Calculated properties

monoclinic Sc6Sb5Se (space group C2/m, #12) | linear response in r2SCAN | λep: 0.14
orthorhombic Sr3Ni2Cu4P6 (space group Immm, #71) | linear response in r2SCAN | λep: 0.35
Sc2Zr3N4 (space group C2/m), spin-orbit: if heavy | linear response in r2SCAN | λep: 0.41
rhombohedral ThNbC2 (space group R-3m, #166) | linear response in PBEsol | λep: 0.61
V4GaC3 (space group P63/mmc) | linear response in r2SCAN | λep: 0.22
Sc3Se2S2 (space group C2/m) | linear response in PBEsol | λep: 0.28
hexagonal Ca3Ag3SiP2 (space group P-62m, #189) | linear response in r2SCAN | λep: 0.24
Nb3Mo2Ru (space group Cmmm) | linear response in r2SCAN | λep: 0.37
Zr3ON (space group R-3) | linear response in r2SCAN | λep: 0.64
tetragonal Ag4Ga (space group I4/m, #87) | linear response in r2SCAN | λep: 0.42
RbAg3Al2 (space group Cmcm) | linear response in r2SCAN | λep: 0.25
Sr4In3 (space group R-3) | linear response in r2SCAN | λep: 0.59
cubic V6RhCu (space group Pm-3, #200) | linear response in r2SCAN | λep: 0.55
orthorhombic Mg7In5 (space group Cmmm, #65), spin-orbit: if heavy | linear response in r2SCAN | λep: 0.42
hexagonal LaNbSi3 (space group P63/mmc, #194) | linear response in PBEsol | λep: 0.55
WC-type VN | linear response in r2SCAN | λep: 0.05 [measured: VN (Fm-3m): electron–phonon coupling constant = 0.54 (by McMillan's formula, Coulomb parameter 0.11)]
orthorhombic Hf4ZnN2 (space group Cmcm, #63) | linear response in r2SCAN | λep: 0.29
orthorhombic YRh3Si2 (space group Imma, #74) | linear response in r2SCAN | λep: 0.16
trigonal V3WAl2C2 (space group P3m1, #156) | linear response in r2SCAN | λep: 0.31
orthorhombic La2Pt8As (space group Amm2, #38) | linear response in PBEsol | λep: 0.27
DyRhSi (space group Pnma) | linear response in r2SCAN | λep: 0.43
tetragonal BaCd4Ge2 (space group P42/mnm, #136) | linear response in PBEsol | λep: 0.70
tetragonal Nb2CuSi2 (space group P4/mbm, #127), spin-orbit: if heavy | linear response in r2SCAN | λep: 1.12
orthorhombic Ru2Si (space group Pnma, #62) | linear response in r2SCAN | λep: 0.45